compound & system & method & remark & result \\
\hline
the gas-phase protolysis MoO(CH3O)Cl3 + CH3OH → MoO(CH3O)2Cl2 + HCl & - & CCSD(T)//ωB97X-D3(BJ) & the same calculation in ωB97M-V missed its lab check on activation energies; its basis overbinds saddles with such heavy atoms, so the barrier is probably too low & ΔH‡ (298 K, singlet path, vs. separated reactants) -3.5 kJ/mol \\
SiO$_2$ on the basal planes of 4H-SiC & Si vacancy with added 2 H (charge 0; 3.0 Å into the 4H-SiC from the interface at the Si face (0001) of 4H-SiC; nearest its centre are H at 0.9 Å, H at 0.9 Å and C at 1.9 Å) in a stack & PBEsol on HSE06 geometries & atoms' shifts narrowly missed their lab check; one small model of the interface & C 1s ΔBE due to the defect (initial state, single atom, r = 3.5 Å from the defect centre) 0.04 eV; C 1s ΔBE due to the defect (initial state, single atom, r = 3.7 Å from the defect centre) 0.01 eV \\